An O atom (bonded to 3 In and 1 Zn; 3.02 Å from the defect) at interstitial H (charge -1; as H on metal; nearest metals Zn at 1.6 Å, In at 2.1 Å, In at 2.3 Å, Zn at 2.6 Å and Zn at 3.1 Å) in amorphous In-Zn-O with In:Zn = 1:1 was studied in HSE06 on r²SCAN geometries (remark: such values missed their lab check; a learned potential made the glass; usually not the lowest form at this charge; includes a lasting rearrangement of the glass), where its ¹⁷O quadrupolar coupling constant C_Q equals 2.06 MHz.
A carbon divacancy (v_C–v_C) in 4H-carborundum [P6_3mc] (C_h–C_k site pair, M(q = +3) = 1 μ_B, M(q = +2) = 0 μ_B) was studied in r2SCAN (remark: the pair isn't bound at some charges; other motions may carry the capture; one vibration describes it poorly; such barriers missed their lab check, and real ones can be far lower), where its Marcus barrier for electron capture in charge state +3 equals 1.54 eV.
Interstitial H (charge -1; with two electrons trapped on metals) in amorphous Ga-Zn oxide (Ga:Zn = 1:1) was studied in r2SCAN (remark: not checked against measurements; a learned potential made the glass; without the cell's charged background, about 0.2 eV higher per unit of positive charge; with the core hole its sign may differ; some sites may ionize in a larger cell; most sites include a lasting rearrangement of the glass; most sites are probably less stable than at charge +1), where its initial-state O 1s BE shift (avg. over non-OH O within 4 Å of the defect vs. same atoms without it, avg. of 8 sites) equals -0.06 eV, its lowest of 8 per-site averages of the initial-state O 1s XPS binding energy shift for non-hydroxyl oxygen within 4 Å of the defect, with respect to the same atoms in its absence equals -0.16 eV and its initial-state ΔE_B(O 1s) (mean for non-hydroxyl O within 4 Å of the defect, referenced to the same atoms in the defect-free cell, highest of 8 sites) equals 0.12 eV.
An In atom (bonded to 6 O; 3.02 Å from the defect) at interstitial H (charge -1; as a hydroxyl; nearest metals Zn at 2.4 Å, Zn at 2.5 Å, Zn at 2.6 Å, In at 2.6 Å and Ga at 2.8 Å) in non-crystalline InGaZnO4 was studied in r2SCAN (remark: such values missed their lab check, which had only other elements; a learned potential made the glass; it may ionize in a larger cell; metals trap two of the electrons, and in HSE06 such forms are almost never as stable as charge +1), where its QCC C_Q for In-115 equals -203 MHz and its quadrupole asymmetry parameter η equals 0.59.
gaseous Li(OAc) (name: (acetato)lithium) was studied in ωB97M-V without VV10//ωB97X-D3(BJ), where its electric dipole moment equals 3.29 D.
Within r²SCAN+rVV10//rev-vdW-DF2, the dissociation of adsorbed C2H5 into adsorbed CH3CH and adsorbed H on the Si-terminated (021) surface of C49-TiSi2 (indexed with a < c < b) (remark: not checked against measurements) is found to have a ΔE_rxn (species adsorbed separately) of 0.48 eV.
the gas-phase dissociative ionization e⁻ + Ga(NEt2)2 → Ga(NEt2)⁺ + NEt2 + 2 e⁻ was studied in r²SCAN-D4//ωB97X-D3(BJ) (remark: not checked against measurements), where its thermochemical threshold E_th(0 K) equals 8.17 eV.
Si-O bond cleavage in SiH3-OH by HF2⁻ in aqueous solution (3 added explicit waters, c(etchant) = 1 mol/L, along the associative path) was studied in ωB97M-V/SMD//B3LYP-D4 (remark: this method missed its lab check; no saddle was found, so a constrained structure stands in for it), where its electronic energy of the third transition state (Si–O bond breaking) with respect to the separated reactants equals -24.7 kJ/mol.
Within r²SCAN+rVV10, Hf(NEtMe)4 adsorbed on Si(100)-(2×1), with one H on each dimer atom (coverage 0.42 per nm², intact) is found to have a shortest nonbonded Hf···H distance between adsorbate Hf and surface H of 3.57 Å.
Within r²SCAN with semicore states, a Zn atom (bonded to 4 O at 1.93 to 2.06 Å) in amorphous In-Zn-O with In:Zn = 1:3 (quenched structure 2, no defects) (remark: such values missed their lab check; a learned potential made the glass) is found to have a ⁶⁷Zn quadrupole coupling constant (C_Q) of 13.6 MHz.
Within r2SCAN, polar orthorhombic (Pca21) HfO2 with Be on 6.25% of the cation sites and compensating vacancies on 3.12% of the O sites (stress-free, one quasi-random Hf30Be2O62 cell, single domain, axis 1 the long one and 3 along the polarization as counted from fluorite) (remark: not checked against measurements) is found to have a stiffness tensor element c11 of 323 GPa, a stiffness tensor element c22 of 376 GPa, a stiffness tensor element c33 of 385 GPa, a stiffness tensor element c23 of 126 GPa, a stiffness tensor element c13 of 101 GPa and a stiffness tensor element c12 of 124 GPa.
Within r²SCAN with HSE06 band edges, a Ge atom occupying a S lattice site in cubic cadmium(II) sulfide [F-43m] (remark: a charge may not be stable) is found to have an ε(2+/+) − E_v of 0.87 eV, an E_c − ε(2+/+) of 1.24 eV, an ε(+/0) − E_v of 0.97 eV and an E_c − ε(+/0) of 1.14 eV.
Within scalar-relativistic MP2, the P + Cr system (two neutral atoms in free space) (zero of energy at infinitely separated atoms, lowest electronic state obtained) (remark: not checked against measurements) is found to have a pair interaction energy at an interatomic distance of 2 Å of -1.221 eV.
The H–vacancy complex (H_i–v_Ge) in tetragonal germanium oxide (charge -3, atom: Ge with 6 O at 1.76 to 2.00 Å, 2.7 Å from the defect) was studied in HSE06 ΔSCF on r²SCAN geometries (remark: such values missed their lab check), where its change in germanium 2p binding energy from its perfect-crystal value equals -1.53 eV.
Within r²SCAN+rVV10, a free-standing (110) film of 8 cation layers cut from polar orthorhombic (Pca21) HfO2 (polar axis c, with 3 HCl taken up on each face per 36 Å² cell) (remark: not checked against measurements; some molecules are loosely bound and turn easily; sensitive to the arrangement of H) is found to have an interlayer spacing between cation layers 1 and 2 (numbered from the surface with the higher vacuum level) of 1.676 Å, an interlayer spacing between cation layers 2 and 3 (numbered from the surface with the higher vacuum level) of 1.987 Å, an interlayer spacing between cation layers 3 and 4 (numbered from the surface with the higher vacuum level) of 1.618 Å, an interlayer spacing between cation layers 4 and 5 (numbered from the surface with the higher vacuum level) of 2.022 Å, an interlayer spacing between cation layers 5 and 6 (numbered from the surface with the higher vacuum level) of 1.603 Å and an interlayer spacing between cation layers 6 and 7 (numbered from the surface with the higher vacuum level) of 2.015 Å.
the splitting of adsorbed MoO2I2 into adsorbed MoOI2 and one oxygen adatom on the silicon-terminated (10-11) plane of hexagonal MoSi2 was studied in rev-vdW-DF2 (remark: this method puts whole depositions too far uphill), where its ΔE_rxn (species adsorbed separately) equals -0.58 eV.
Within r²SCAN+rVV10 on rev-vdW-DF2 geometries, an ordered monolayer of the thiol C4H10S (R-SH → RS* + ½ H2, R = butyl) on bare Au(111) (3.92 molecules per nm², 2 per cell) (remark: not checked against measurements; without the metal adatoms that real thiolates bind; without the herringbone reconstruction) is found to have an energy change per molecule on reaction of the gas with the uncoated surface (negative if energy is released) of -0.90 eV.
A C atom (bonded to 3 C) of gaseous isobutene (molecule in vacuo) was studied in r²SCAN ΔSCF on r²SCAN+rVV10 geometries, where its C 1s ionization potential (IP, relative to vacuum, aligned to one experimental line) equals 290.73 eV, its C 1s binding energy shift relative to C bonded to 4 H in gas-phase CH4 equals -0.11 eV, its initial-state C 1s chemical shift referenced to C bonded to 4 H atoms in the free CH4 molecule equals 0.89 eV and its final-state contribution to the C 1s core-level shift relative to C bonded to 4 H in gas-phase CH4 equals -1.00 eV.
Within rev-vdW-DF2 on r²SCAN+rVV10 geometries, one zinc atom on an unsupported, defect-free monolayer of 1H-WSe2 (remark: not checked against measurements) is found to have a through-sheet diffusion barrier from where the atom lands of 4.42 eV.
Within r2SCAN, diffusion of the Co self-interstitial along the coincidence interface of B20 CoSi(001) with TiN(001) (commensurate 4:9 interface supercell, rotated 0°, TiN strained -2.4%/-2.4%) (remark: this method missed its lab check; an idealized interface; a path might leave an antisite behind; the host has moments that may be an artifact; not relaxed in its magnetic state; the interface was relaxed in a higher electronic state) is found to have a migration energy along [100] of 1.87 eV, a migration energy along [010] of 1.87 eV, an excess migration barrier over bulk for the easiest direction of 0.47 eV and a migration barrier in the easiest direction minus the bulk's, plus the segregation energy of -3.89 eV.
Within r²SCAN with semicore states, an O atom (bonded to 3 In at 2.02 to 2.17 Å) in non-crystalline In2O3 (quenched structure 2, no defects) (remark: such values missed their lab check; a learned potential made the glass; the sign means little, as η is near 1) is found to have a ¹⁷O quadrupolar coupling constant C_Q of 4.22 MHz.
aqueous [Co(CH4N2S)(H2O)5]²⁺ (octahedral, quartet, ligand bound by 1 S; ligand, in any protonation state: thiourea) was studied in ωB97M-V/SMD//B3LYP-D4 with no outer waters, where its partial charge on Co from IAO population analysis equals 1.38 e, its intrinsic atomic orbital charge on the thiourea ligand equals 0.16 e, its average IAO charge per water ligand equals 0.09 e, its maximum hydrogen IAO charge equals 0.438 e and its spin population at the Co center equals 2.78.
An O atom (bonded to 3 Ga at 1.80 to 1.98 Å) in amorphous In-Ga-O with In:Ga = 1:5 (quenched structure 1, no defects) was studied in HSE06 on r²SCAN geometries (remark: such values missed their lab check; a learned potential made the glass), where its ¹⁷O quadrupolar coupling constant C_Q equals 5.50 MHz.
Within ωB97M-V//ωB97X-D3(BJ), the gas-phase dissociative ionization e⁻ + SnCpMe3 → SnMe3⁺ + Cp + 2 e⁻ (remark: not checked against measurements) is found to have a thermochemical threshold E_th(0 K) of 8.74 eV.
Within transition-state theory on HSE06-D3(BJ)//r²SCAN+rVV10, MoO2Cl2 adsorbed on a full inhibitor layer of tris(dimethylamino)(methyl)silane (bound by SiMe(NMe2)3 + H* → SiC5H15N2* + C2H7N; 1.8 per nm²), less one molecule per cell, on amorphous Al2O3 with 7.2 OH per 100 Å² of surface (A = 1.11 nm², P = 10 Pa) (remark: not checked against measurements; one patch of a glass that a learned potential made; the slab has a lower form; with estimated vibrations) is found to have a log10 of the equilibrium fractional coverage by the intact molecule at 400 °C, ignoring reactions of -2.4.
Within ωB97M-V//ωB97X-D3(BJ), the reactant complex of the gas-phase reaction Hf(CH3O)3Cp + HOSiH2OSiH2OH → Hf(OSiH2OSiH2OH)(CH3O)3 + CpH (singlet; path: direct proton transfer from the second OH; second reactant: a molecular model of a pair of neighbouring silanols; surface modeled: silica) (remark: not checked against measurements) is found to have a ΔH(298 K) relative to separated reactants of -81.6 kJ/mol.
Within LC-ωPBE-D3(BJ)/SMD//B3LYP-D4 with no outer waters, the aqueous conversion of [Ca(H3SiO4)(H2O)6]⁺ (pentagonal bipyramidal, singlet, ligand bound by 1 O, protonated at O ×3) to [Ca(H3SiO4)(H2O)7]⁺ (square antiprismatic, singlet, ligand bound by 1 O, protonated at O ×3) (balanced by liquid water; ligand, in any protonation state: silicate) (remark: not checked against measurements) is found to have a standard Gibbs energy change at 25 °C of 11.2 kJ/mol.
a single Mo adatom on one layer of pseudomorphic W on Mo(110) was studied in PBEsol (remark: not checked against measurements; the added element's arrangement is assumed), where its minimum activation energy for surface diffusion by hopping equals 0.772 eV.
Within r2SCAN, a Ga atom (bonded to 5 O; to 4 O without the defect; 2.99 Å from the defect) at an O vacancy (charge +2; the missing O was bonded to 2 In and 1 Ga; nearest metals In at 2.2 Å, In at 2.5 Å, Ga at 3.0 Å, Ga at 3.1 Å and In at 3.3 Å) in amorphous In-Ga-Zn-O (In:Ga:Zn = 3:1:2) (remark: such values missed their lab check; a learned potential made the glass; includes a lasting rearrangement of the glass) is found to have a nuclear quadrupole coupling constant C_Q of ⁷¹Ga of 13.5 MHz and a quadrupole asymmetry parameter η of 0.30.
the aqueous conversion of [Sn(C2H8N2)(H2O)2]²⁺ (distorted seesaw, singlet, ligand bound by 2 amine N) to [Sn(C2H9N2)(OH)(H2O)2]²⁺ (seesaw, singlet, ligand bound by 1 amine N, protonated at amine N) (balanced by liquid water; ligand, in any protonation state: ethylenediamine) was studied in PBE0-D3(BJ)/SMD//B3LYP-D4 with no outer waters (remark: not checked against measurements), where its standard Gibbs energy change at 25 °C equals 11.5 kJ/mol.
gaseous Ga(OMe)2 (name: dimethoxogallium) was studied in ωB97M-V without VV10//ωB97X-D3(BJ), where its electric dipole moment equals 2.32 D.
Within ωB97M-V/SMD//B3LYP-D4 with no outer waters, the water-solvated [Au(C2O4)(OH)(H2O)] complex (square planar, singlet, ligand bound by 2 carboxyl O; ligand, in any protonation state: oxalate) is found to have a partial charge on Au from IAO population analysis of 1.51 e, an intrinsic atomic orbital charge on the oxalate ligand of -1.25 e, a sum of IAO atomic charges over the OH ligand of -0.50 e, an OH2 ligand group charge from intrinsic atomic orbital analysis of 0.25 e and a maximum hydrogen IAO charge of 0.467 e.